Simulation summary

Task: estimate the r²SCAN with half a core hole result for an O atom (of a hydroxyl; neighbours Zn at 1.99 Å (which has 4 O), Zn at 2.01 Å (4 O), Zn at 2.02 Å (4 O); H at 0.995 Å; 1.0 Å from the defect) at interstitial H (charge +1; as a hydroxyl; nearest metals Zn at 2.5 Å, Zn at 2.5 Å, Zn at 2.5 Å, Zn at 2.6 Å and Zn at 2.7 Å) in non-crystalline In-Zn oxide of metal composition In:Zn = 1:3 (1 eV broadening, energy scale calibrated to ZnO's measured peak) (remark: not checked against measurements; a learned potential made the glass).
Answer: O K-edge XAS peak cross-section (1st of 3 peaks) 1.19 Mb, cross section at the 2nd of 3 maxima in the O K-edge NEXAFS 0.96 Mb and O K-edge XANES intensity at the top of peak 3 of 3 (as a cross section) 1.09 Mb

Task: estimate the DFT-LDA result for P42/nmc tetragonal ZrO$_{2}$, Al on 6.25% of cation sites, compensating O vacancies on 1.56% of O sites (clamped to the polar phase's (001) plane at 0% biaxial strain, in its own lowest orientation, one quasi-random Zr30Al2O63 cell) (remark: the same calculation in r2SCAN+rVV10 missed its lab check).
Answer: mean static dielectric constant at fixed strain 37.6, clamped static out-of-plane κ for a fourfold axis lying in the film plane 45.7, minimum principal value of the static relative permittivity tensor at fixed strain 20.1, ε$_{2}$^S (static, ε$_{1}$^S ≤ ε$_{2}$^S ≤ ε$_{3}$^S, principal values) 45.8 and highest principal static relative permittivity at constant strain 46.8

Q: What does r²SCAN with semicore states give for a Ga atom (bonded to 4 O at 1.82 to 2.02 Å) in amorphous InGaZnO4 of low density (4.75 g/cm³) (defect-free, quenched sample 2) (remark: such values missed their lab check; a learned potential made the glass)?
A: The quadrupole interaction constant C_Q of the ⁷¹Ga nucleus is 29.7 MHz.

Task: estimate the HSE06 on r²SCAN geometries result for a Ga atom (bonded to 4 O; 2.78 Å from the defect) at an O vacancy (charge 0; the missing O was bonded to 1 In and 1 Ga; nearest metals Ga at 1.6 Å, In at 1.7 Å, Ga at 2.8 Å, Zn at 3.0 Å and Ga at 3.7 Å) in amorphous multicomponent oxide with In, Ga and Zn cations in a mole ratio of 1:4:1 (remark: such values missed their lab check; a learned potential made the glass).
Answer: quadrupole interaction constant C_Q of the ⁷¹Ga nucleus -15.7 MHz

Task: estimate the CCSD(T)//ωB97X-D3(BJ) result for gaseous AlMeI (name: iodo(methyl)aluminium).
Answer: AIE 6.69 eV

Task: estimate the B2GP-PLYP-D3(BJ)//ωB97X-D3(BJ) result for the gas-phase ion-pair formation e⁻ + GaHMeCl → GaMeCl⁺ + H⁻ + e⁻ (remark: not checked against measurements).
Answer: thermochemical onset at 0 K 9.68 eV

Task: estimate the scalar-relativistic r²SCAN result for a neutral Ru atom interacting with a neutral Sb atom in vacuum (lowest electronic state found, the interaction energy over the bare nuclei's repulsion) (remark: not checked against measurements).
Answer: screening function at an interatomic distance of 0.8 Å 0.0154, screening function at an interatomic distance of 0.9 Å 0.0109, screening function at an interatomic distance of 1 Å 0.00782, screening function at an interatomic distance of 1.1 Å 0.00562, screening function at an interatomic distance of 1.2 Å 0.00402 and screening function at an interatomic distance of 1.3 Å 0.00283

Q: What does ωB97X-D3(BJ) give for gaseous Ta(O)H2⁺ (singlet, cation of: dihydridooxotantalum)?
A: The Hirshfeld charge of the tantalum atom is 1.28 e, the Hirshfeld charge of the oxygen atom is -0.22 e and the Hirshfeld atomic charge of each H is -0.03 e.

Q: What does PBE0-D3(BJ)//ωB97X-D3(BJ) give for the gas-phase protolysis MoO2Cl2 + (CH3)3CNH2 → MoO2((CH3)3CNH)Cl + HCl (remark: the same calculation in ωB97M-V missed its lab check on activation energies)?
A: The enthalpic barrier at 298 K from infinitely separated reactants along the singlet reaction path is 26.0 kJ/mol.

Q: What does rev-vdW-DF2 give for Mn single atom on a free-standing 1H-TaS$_{2}$ monolayer with a single O-for-S substitution in the top S layer (at the transition state for passing through)?
A: The distance of closest approach between Mn and Ta atoms is 2.42 Å and the distortion energy of the sheet is 3.60 eV.

Task: estimate the ωB97M-V//ωB97X-D3(BJ) result for the gas-phase dissociation Mo(NtBu)F2⁻ → Mo(NtBu)F + F⁻ (remark: not checked against measurements).
Answer: D(0 K) 3.33 eV

Q: What does r²SCAN with HSE06 band edges give for the point defect $\mathrm{W_{i}}$ in cubic diamond (carbon) (remark: a lower state may be missing; not converged with the cell's size; spin-orbit coupling matters here, and is left out; less sure for a partly filled d or f shell; the host's gap may be too narrow)?
A: The transition level ε(+1/0) measured from the VBM is 1.05 eV, the transition level ε(+1/0) measured down from the CBM is 4.25 eV, the transition level ε(0/−1) measured from the VBM is 4.81 eV and the transition level ε(0/−1) measured down from the CBM is 0.49 eV.

Task: estimate the LAK ΔSCF on r²SCAN geometries result for an O atom (neighbours Ga at 1.85 Å (which has 4 O), Zn at 1.93 Å (4 O), Zn at 2.05 Å (4 O), Zn at 2.12 Å (4 O); 3.62 Å from the defect) at an O vacancy holding one H (charge +1; as H on metal; the missing O was bonded to 1 In, 1 Ga and 1 Zn; nearest metals Ga at 1.6 Å, Zn at 2.0 Å, In at 2.4 Å, Zn at 3.5 Å and Zn at 3.7 Å) in amorphous multicomponent oxide with In, Ga and Zn cations in a mole ratio of 2:1:2 (remark: not checked against measurements; a learned potential made the glass; without the cell's charged background, about 0.2 eV higher per unit of positive charge).
Answer: XPS chemical shift ΔE$_{b}$ of the O 1s level relative to its mean in the defect-free film 0.87 eV

Q: What does rev-vdW-DF2 give for SiCl$_{2}$N(C(CH$_{3}$)(NCH$_{3}$))(CH$_{3}$)(ad) on the (100) face of delta-phase Ni$_{2}$Si ending in a layer of Ni (b axis shortest, c axis longest)?
A: The net charge of the adsorbed species by Bader analysis is -0.10 e, the ΔΦ$_{ads}$ at an area of 1.05 nm² per adsorbate is -0.83 eV and the highest harmonic vibrational frequency of the adsorbate is 3062 cm-1.

Task: estimate the a collision-limit estimate on ωB97M-V//PBE0-D3(BJ) result for the gas-phase reaction GeCpMe3 → GeMe3 + Cp (remark: not checked against measurements).
Answer: log10(k∞,max/s⁻¹) at 200 °C -10.2, log10(k∞,max/s⁻¹) at 300 °C -5.0 and log10(k∞,max/s⁻¹) at 400 °C -1.3

Q: What does HSE06 hybrid DFT give for holes self-trapped as a peroxide in the +2 charge state in amorphous gallium zinc oxide (Ga:Zn atomic ratio 2:1) (on atoms within a few Å of an O site at the top of the valence band, originally bonded to Ga at 1.85 Å, Zn at 1.91 Å, Zn at 1.94 Å, Fermi level at the conduction band minimum, against the perfect film) (remark: a learned potential made the glass; not checked against measurements, and a related check on crystals missed; one site in one model)?
A: The E^f (q = +2) is 5.47 eV.

Task: estimate the r²SCAN+rVV10//rev-vdW-DF2 result for the reaction CH$_{3}$C(C)CHC* + O* → CH$_{2}$C(C)CHC* + OH* on the Ru(0001) surface (remark: the same calculation in rev-vdW-DF2 missed its lab check).
Answer: barrier height from the separately adsorbed reactants 1.53 eV

Task: estimate the CCSD(T)//ωB97X-D3(BJ) result for the abstraction InCl$_{3}$(g) + H(g) → InCl$_{2}$(g) + HCl(g).
Answer: 298 K reaction enthalpy -67.9 kJ/mol

Task: estimate the LC-ωPBE-D3(BJ)/SMD//B3LYP-D4 result for the H$_{3}$PO$_{4}$-induced splitting of the Si–N bond in a water-solvated silicon nitride cluster (Si(OH)$_{2}$F-NHSiH$_{3}$) (3 further explicit waters, etchant at 1 mol/L, associative path) (remark: this method missed its lab check; the change with temperature is unreliable; ωB97M-V's Si-N barriers are far below those from measured etch rates).
Answer: log10 k (Eyring, per bond, k in s⁻¹, 80 °C, 1 M etchant) 6.5 and log10 k (Eyring, per bond, k in s⁻¹, 160 °C, 1 M etchant) 5.7

Task: estimate the r²SCAN with semicore states result for an In atom (bonded to 6 O at 2.13 to 2.39 Å) in amorphous multicomponent oxide with In, Ga and Zn cations in a mole ratio of 5:1:3 (defect-free, quenched sample 2) (remark: such values missed their lab check, which had only other elements; a learned potential made the glass).
Answer: ¹¹⁵In quadrupole coupling C_Q (eQV_zz/h) -151 MHz

Q: What does r²SCAN+rVV10 give for monoclinic HfO$_{2}$ (P21/c) missing 3.12% of its O atoms, with the resulting vacancies uncompensated (clamped to the polar phase's (001) plane at +2% biaxial strain, in its own lowest orientation, Hf32O62 cell)?
A: The effective coordination number (ECN) of Hf is 6.5, the mean bond length of hafnium atoms is 2.122 Å, the effective coordination number (ECN) of O is 3.4 and the mean bond length of oxygen atoms is 2.124 Å.

Q: What does HSE06-D3(BJ) on r²SCAN+rVV10 geometries give for a 3-layer stack of BN in Ab Bc Ca stacking (sites lettered from the bottom, anions in capitals) (remark: not checked against measurements)?
A: The potential step ΔV (upper minus lower vacuum) is 225.5 mV and the 2D polarization P$_{z}$ (+z upward, normal to the layers) is 1.997 pC/m.

Task: estimate the r2SCAN meta-GGA result for a Ga atom (bonded to 4 O; 3.92 Å from the defect) at an O vacancy holding one H (charge -1; as H on metal; the missing O was bonded to 4 Zn; nearest metals Zn at 1.6 Å, Zn at 1.8 Å, Zn at 1.9 Å, Zn at 2.1 Å and Zn at 2.9 Å) in non-crystalline Ga-Zn oxide of metal composition Ga:Zn = 1:2 (remark: not checked against measurements; a learned potential made the glass; it may ionize in a larger cell; metals trap two of the electrons, and in HSE06 such forms are almost never as stable as charge +1; without the cell's charged background, about 0.2 eV higher per unit of positive charge; with the core hole its sign may differ).
Answer: Ga 1s binding energy shift in the initial-state approximation, relative to the Ga mean in the pristine film -0.14 eV and Ga 1s BE shift (initial state only, same atom, defective minus pristine) 0.45 eV

Q: What does transition-state theory on optB88-vdW//r²SCAN+rVV10 give for the reaction O-H* + MoO2Cl2 → O-MoO2Cl* + HCl at a full inhibitor layer of 2,2,6,6-tetramethyl-3,5-heptanedione (enol) (bound by Hthd + OH* → C11H19O2* + H2O; 1.8 per nm²) on amorphous Al$_{2}$O$_{3}$ with 7.2 OH per 100 Å² of surface (1.11 nm² cell, gas at 10 Pa) (remark: not checked against measurements; one patch of a glass that a learned potential made; the slab has a lower form; with estimated vibrations)?
A: The base-10 logarithm of the reverse rate coefficient in s⁻¹ at 400 °C is 10.0.

Task: estimate the scalar-relativistic r²SCAN result for a neutral Cd atom interacting with a neutral Lu atom in vacuum (lowest electronic state found, classical scattering by the repulsive part of the potential, Cd striking Lu at rest, by laboratory energy) (remark: not checked against measurements).
Answer: nuclear stopping cross-section S$_{n}$(E) at E = 164 eV 409 eV Å², nuclear stopping cross-section S$_{n}$(E) at E = 493 eV 787 eV Å², nuclear stopping cross-section S$_{n}$(E) at E = 1642 eV 1530 eV Å² and nuclear stopping cross-section S$_{n}$(E) at E = 4927 eV 2600 eV Å²

Task: estimate the r2SCAN meta-GGA result for monoclinic Pd$_{7}$Se$_{2}$ (P2$_{1}$/c, monoclinic) (r2SCAN structure, axes b < a < c).
Answer: resistivity × mean free path (constant MFP, based on direction-averaged conductivity) 24.7 ×10⁻¹⁶ Ω m²

Task: estimate the PBEsol on HSE06 geometries result for the $\mathrm{V_{O}}$–$\mathrm{V_{O}}$ pair in monoclinic zirconium dioxide (P2$_{1}$/c, monoclinic) (charge -1, spin 1/2, on the O site with 4 Zr at a mean 2.21 Å and the O site with 4 Zr at a mean 2.21 Å, about Ci symmetry, nucleus: Zr with 7 O at 2.05 to 2.28 Å, 4.07 Å from the atom with the most spin, mean of 2 alike) (remark: hardly checked against measurements for such a metal; much of the isotropic part may be the PAW potential's error; the isotropic part is numerically unsure by about 3 MHz; the orbital term is left out, and may be large; the isotropic part lacks core polarization).
Answer: isotropic ⁹¹Zr HFCC -2.59 MHz

Task: estimate the r2SCAN meta-GGA result for an O atom (bonded to 2 In, 1 Ga and 1 Zn; 2.60 Å from the defect) at an O vacancy (charge 0; the missing O was bonded to 3 In and 1 Ga; nearest metals In at 1.3 Å, Ga at 2.0 Å, In at 2.4 Å, In at 2.5 Å and Zn at 3.1 Å) in amorphous In-Ga-Zn oxide (In:Ga:Zn = 1:2:1) (remark: such values missed their lab check; a learned potential made the glass).
Answer: ¹⁷O QCC (C_Q) 1.30 MHz and asymmetry η$_{Q}$ of the quadrupole coupling tensor 0.80

Task: estimate the r2SCAN meta-GGA result for Ca-Sn co-doped wurtzite GaN with 12.5% Ca and 12.5% Sn on the cation sites (stress-free, one quasi-random Ga36Ca6Sn6N48 cell) (remark: the same calculation in r2SCAN+rVV10 missed its lab check).
Answer: high-frequency relative permittivity ε$_{∞}$ perpendicular to c 5.88 and high-frequency relative permittivity ε$_{∞}$ along c 6.04

Task: estimate the DFT-LDA result for rutile TiO$_{2}$ with 2 Ga_Ti and 1 V_O per 16-f.u. cell (lowest arrangement found, stress-free, space group Cm, the ideal rutile cell's axes a ≤ b, single domain at 0 K and fixed strain) (remark: the same calculation in r2SCAN+rVV10 missed its lab check; functionals disagree on how polar it is; the cell is polar, so this may be a frozen ferroelectric's response; undoped rutile TiO2 comes out much too soft).
Answer: isotropic average of the static dielectric tensor 191, static relative permittivity along the a axis 112, static permittivity ε$_{b}$ 112 and static permittivity parallel to the c axis 347

Task: estimate the PBEsol on rescaled r²SCAN geometries result for fluorine trapped by the ruthenium vacancy in cubic RuSi (ruthenium monosilicide) (Pm$\bar{3}$m, cubic) (F next to 3 Si and 1 Ru, including the vacancy's formation, F taken from HF with release of H2, removed Ru referred to the pure element) (remark: not checked against measurements).
Answer: dissolution energy neglecting zero-point vibrations 4.39 eV and solution energy including r2SCAN zero-point energy 4.32 eV

Task: estimate the B2GP-PLYP-D3(BJ)//ωB97X-D3(BJ) result for gaseous Ru(OH) (name: hydroxoruthenium) (remark: not checked against measurements; a ground state's spin is unsure; not a one-electron transition, so may not be a spectrum's first strong band).
Answer: vertical detachment energy of the anion 1.05 eV